Calculated properties

With HSE06 on r2SCAN geometries, we obtain for an O atom (bonded to 3 In and 1 Zn; 2.86 Å from the defect) at an O vacancy holding two H (charge 0; as two H on metals; the missing O was bonded to 2 In and 2 Zn; nearest metals In at 2.2 Å, In at 2.2 Å, Zn at 2.4 Å, Zn at 3.1 Å and Zn at 3.1 Å) in a-InGaZnO (In:Ga:Zn = 2:1:3) (remark: such values missed their lab check; a learned potential made the glass) a quadrupole coupling C_Q of ¹⁷O of 1.94 MHz.
With r2SCAN+rVV10//rev-vdW-DF2, we obtain for SiH2F* → SiHF* + H* on Si-terminated ZrSi2(021) (c < a < b) (remark: the same calculation in rev-vdW-DF2 missed its lab check) an activation barrier from the adsorbed reactant of 0.54 eV.
With r2SCAN + transition-state theory, we obtain for an O vacancy in amorphous InGaZnO4 of low density (5.24 g/cm³) (168-atom sample no. 3) (remark: a learned potential made the glass; not checked against measurements; corrected for the glass's own relaxation) a log10 of the defect's diffusivity in cm²/s (at 100 °C, Fermi level at the conduction band minimum, with trapping at charge 0) of -19.5, a log10 of the defect's diffusivity in cm²/s (at 200 °C, Fermi level at the conduction band minimum, with trapping at charge 0) of -15.4, a log10 of the defect's diffusivity in cm²/s (at 300 °C, Fermi level at the conduction band minimum, with trapping at charge 0) of -12.8 and a log10 of the defect's diffusivity in cm²/s (at 400 °C, Fermi level at the conduction band minimum, with trapping at charge 0) of -10.9.
With r2SCAN+rVV10, we obtain for initially bare amorphous Al2O3, after replacing 2.7 O per nm² by S (1.11 nm² cell) (remark: a rebuilt layer, which a real surface needn't reach; from a provisional projection; one patch of a glass that a learned potential made) a mean S-Al ICOHP (added S bonded to 2 Al) of -6.41 eV and a mean S-Al bond order ICOBI (added S bonded to 2 Al) of 0.91.
With r2SCAN molecular dynamics, we obtain for the recoil ejection of OSiF2(OH) from the surface of SiO2 (α-cristobalite) (101) having 4.9 F per nm², with HF added at 3.7 per nm² (T = 0 K, supercell area 1.63 nm², one trajectory following a 12.48 eV outward normal recoil of the whole OSiF2(OH) species, with its O atom 2.60 Å deeper than the topmost atom and 1 O–Si bond to the surface) a magnetic moment within the OSiF2(OH)'s atomic spheres (at 11.8 fs) of 0.00 μB, a magnetic moment within the OSiF2(OH)'s atomic spheres (at 22.3 fs) of 0.00 μB, a magnetic moment within the OSiF2(OH)'s atomic spheres (at 36.19 fs) of 0.00 μB, a magnetic moment within the OSiF2(OH)'s atomic spheres (at 53.39 fs) of 0.00 μB, a magnetic moment within the OSiF2(OH)'s atomic spheres (at 80.6 fs) of 0.41 μB and a magnetic moment within the OSiF2(OH)'s atomic spheres (at 116.47 fs) of 0.61 μB.
Calculations on a surface In atom (bonded to 5 O, and to S of the adsorbate; 1.2 Å below the adsorbate-free surface's top heavy atom) beside intact adsorbed EtSH on bare bixbyite In2O3(111) (coverage 0.56 per nm²) with HSE06 ΔSCF on r2SCAN+rVV10 geometries (remark: its lab check passed, but had no case like this; at best metastable, as a reacted form is lower) yield a core-level In 3d5/2 binding-energy shift (relative to the substrate's own line) of 0.24 eV.
Calculations on the reactant complex of the gas-phase ligand exchange MoO2(acac)2 + SiH2I2 → MoO2(acac)I + SiH2IOC(CH3)(CHC(CH3)(O)) (singlet; acac: acetylacetonate) with ωB97X-D3(BJ) yield an entropy at 298 K and 1 bar relative to the separated reactants of -173.7 J/(mol K) and a total Hirshfeld charge on the first reactant's atoms of 0.07 e.
With r2SCAN + T-matrix, we obtain for the oxygen monovacancy (V_O) in wurtzite zinc oxide (P63mc) (uncharged) (remark: not checked against measurements; a lower structure may have been missed; this charge state may not be the stable one) a lowest resonant phonon-scattering frequency (sharp or broad, from the scattering phase shifts) of 2.7 THz.
With B3LYP-D4/C-PCM, we obtain for the aqueous oxidation of the Ge-Ge bond of GeH(GeH3)(OH)-GeH3 (a cluster model of germanium) by H2SO5 (3 further explicit waters, etchant at 1 mol/L, its parts already together, multistep oxidation) (remark: this method missed its lab check; B3LYP-D4 and ωB97M-V disagree, so the saddle may be misplaced; ωB97M-V's barriers for Ge and SiGe are far above those from measured etch rates) a Gibbs energy rise at 25 °C (between the two points that set ωB97M-V's barrier) of 72.2 kJ/mol.
With DD-RSH-CAM, we obtain for a B substitutional on P (B_{P}) in GaAl3P4 (P-43m) (atomically ordered alloy) a transition level above valence band (+1/0) of 0.13 eV, a transition level below conduction band (+1/0) of 2.33 eV, a transition level above valence band (0/-1) of 0.68 eV, a transition level below conduction band (0/-1) of 1.78 eV, a transition level above valence band (-1/-2) of 1.30 eV and a transition level below conduction band (-1/-2) of 1.16 eV.
Calculations on the pre-reaction complex of the gas-phase protonolysis Nb(N(CH3)2)5 + HCOOH → Nb(N(CH3)2)4(HCOO) + HN(CH3)2 (spin multiplicity 1) with ωB97X-D3(BJ) yield a H-N distance (bond that the reaction forms) of 1.57 Å and a H-N Mayer bond order (bond that the reaction forms) of 0.19.
With ωB97M-V//ωB97X-D3(BJ), we obtain for the gas-phase ligand exchange Cu(P(CH3)3)(acac) + SiH3N(CH3)2 → Cu(N(CH3)2)(P(CH3)3) + SiH3OC(CH3)(CHC(CH3)(O)) (acac: acetylacetonate) (remark: not checked against measurements) a reaction enthalpy at 298 K of 119.8 kJ/mol, a Gibbs energy of reaction at 100 °C and 1 bar of 117.9 kJ/mol, a Gibbs energy of reaction at 200 °C and 1 bar of 117.6 kJ/mol, a Gibbs energy of reaction at 300 °C and 1 bar of 117.4 kJ/mol and a Gibbs energy of reaction at 400 °C and 1 bar of 117.2 kJ/mol.
Calculations on hydrogen interstitial defect in amorphous In-Si-Zn oxide of metal composition In:Si:Zn = 3:1:2 (site mean) with DD-PBE0 (remark: a learned potential made the glass; not checked against measurements; leaves out levels buried in the valence band, so may be too shallow; some of its traps are shallow in r2SCAN, and may ionise in a larger cell) yield a filled Kohn-Sham defect level relative to the conduction band minimum (charge -1, as a hydroxyl beside two trapped electrons) of -1.80 eV.
Calculations on V_O in a-In-Ga-Zn-O (In:Ga:Zn = 2:1:1) (realization no. 4 of the 171-atom cell) with HISS + transition-state theory with r2SCAN prefactors (remark: a learned potential made the glass; not checked against measurements; corrected for the glass's own relaxation) yield a log10 of the defect's diffusivity in cm²/s (at 100 °C, Fermi level at the conduction band minimum, with trapping at charge 0) of -17.2, a log10 of the defect's diffusivity in cm²/s (at 200 °C, Fermi level at the conduction band minimum, with trapping at charge 0) of -13.9, a log10 of the defect's diffusivity in cm²/s (at 300 °C, Fermi level at the conduction band minimum, with trapping at charge 0) of -11.8 and a log10 of the defect's diffusivity in cm²/s (at 400 °C, Fermi level at the conduction band minimum, with trapping at charge 0) of -10.4.
With TASK, we obtain for a near-interface V_Ga at HfO2/GaAs(110) (3.3 Å toward the GaAs interior from interface 2, at the lower (110) face of GaAs against HfO2, 4 As neighbour shell) (remark: one site in one model; the defect moves or rebonds away from this site; a broken-symmetry spin state; the same calculation in HSE06 missed its lab check) an effective correlation energy U (charge 0) of -0.54 eV.
With HSE06 ΔSCF on r2SCAN+rVV10 geometries, we obtain for a Cl atom (bonded to Si; one of 3 alike) of intact adsorbed SiCl4 on amorphous HfO2 with 6.7 F atoms/nm² (θ = 0.84 nm⁻²) (remark: its lab check passed, but had no case like this; one small patch, and a learned potential made the glass; the surface is metastable, as it has a lower form; at best metastable, as a reacted form is lower) a core-level Cl 2p3/2 binding energy (from the vacuum level of the adsorbate-free surface, calibrated to one measured line) of 206.68 eV.
Calculations on the reaction SiH2I2* → SiH2I* + I* on Co/Si-terminated CoSi(100) precovered with 5.1 I per nm² (1.17 nm² cell) with harmonic transition-state theory on r2SCAN+rVV10//rev-vdW-DF2 (remark: the same calculation in rev-vdW-DF2 missed its lab check on clean surfaces' barriers; it may split as it lands; the layer rearranges into a higher form than its reference, and a lower one may exist; the search may have missed a lower arrangement of the layer; only an estimate, as no saddle converged; the slab's lower magnetic state isn't used) yield a log10 of the forward rate constant in s⁻¹ (200 °C) of -1.6, a log10 of the forward rate constant in s⁻¹ (300 °C) of 0.7 and a log10 of the forward rate constant in s⁻¹ (400 °C) of 2.3.
With PBEsol + harmonic transition-state theory on rescaled r2SCAN geometries and vibrations, we obtain for an added sulfur atom in amorphous WN (average over simulation cells, without tunneling correction) (remark: not checked against measurements; an unconverged hop may be higher; the glass itself settled at a site, which makes this unsure; a most stable site has a host atom moved to another place, and a lower one may have been missed; for H in metallic glasses such barriers are mostly above the measured ones; a learned potential made the glass; may be off by several orders of magnitude) a log10 of the diffusivity in m²/s (25 °C) of -83.8, a log10 of the diffusivity in m²/s (100 °C) of -68.4 and a log10 of the diffusivity in m²/s (400 °C) of -41.0.
With r²SCAN, we obtain for an extra iron atom in CH2-bridged organosilicate glass (SiCOH) with a CH2 bridge fraction of 0.25 (charge state -1, EF at midgap, averaged over the lowest-energy site of each cell) (remark: not checked against measurements; the glass is a bond-switching model) a solution energy (against bulk Fe) of 4.51 eV and a solution energy (against a free Fe atom) of -0.12 eV.
With r2SCAN with HSE06 band edges, we obtain for a B substitutional on Se (B_{Se}) in MgZn7Se8 (F-43m) (ordered alloy, 16e, Zn×4 at 2.47 Å on average) (remark: the host's gap may be too narrow) a transition level above valence band (+3/0) of 0.82 eV, a transition level below conduction band (+3/0) of 1.67 eV, a transition level above valence band (0/-1) of 1.14 eV, a transition level below conduction band (0/-1) of 1.35 eV, a transition level above valence band (-1/-2) of 1.89 eV and a transition level below conduction band (-1/-2) of 0.60 eV.
Calculations on a single Zn adatom at a close-packed step of fcc Co(100) with transition-state theory on r2SCAN+rVV10 with RPBE's prefactor (remark: this method missed its lab check on barriers) yield a rate per path of descending the step by a hop (25 °C) of 1.3e+06 s⁻¹, a rate per path of descending the step by a hop (100 °C) of 2.6e+07 s⁻¹, a rate per path of descending the step by a hop (250 °C) of 8.3e+08 s⁻¹ and a rate per path of descending the step by a hop (400 °C) of 5.7e+09 s⁻¹.
With HSE06 on r2SCAN geometries, we obtain for an O atom (neighbours Zn at 1.95 Å (which has 4 O), Zn at 1.97 Å (4 O), Zn at 1.97 Å (4 O), Zn at 2.05 Å (6 O); 3.33 Å from the defect) at interstitial H (charge -1; as H on metal; nearest metals Zn at 1.6 Å, Zn at 1.9 Å, In at 2.2 Å, Zn at 3.0 Å and Zn at 3.1 Å) in a-InZnO (In:Zn = 1:3) (remark: such values missed their lab check; a learned potential made the glass; usually not the lowest form at this charge) a quadrupole coupling C_Q of ¹⁷O of -3.16 MHz and a field-gradient asymmetry η of 0.88.
With r2SCAN+rVV10, we obtain for N-covered NiAl(110) at a coverage of 8.7 N atoms/nm², starting from the clean surface (surface area of 0.92 nm² per cell) (remark: a rebuilt layer, which a real surface needn't reach; from a provisional projection) a mean ICOHP of the intact back bonds to Ni before the modification (lifted surface Al bonded to 3 N of the added atoms) of -1.56 eV and a mean ICOHP of the intact back bonds to Ni after the modification (lifted surface Al bonded to 3 N of the added atoms) of -0.69 eV.
Calculations on oxygen vacancy (V_O) close to the interface between amorphous HfO2 and amorphous SiO2 (model 2) (5.3 Å into the amorphous SiO2 from interface 1, total charge 0, reaction: Si-Si + a free H atom → Si• + H-Si, or a bridge of H) with r²SCAN (remark: one path at one site in one model; not checked against measurements) yield a forward barrier of 0.08 eV, a reverse barrier of 1.84 eV and a reaction energy (final less initial state) of -1.76 eV.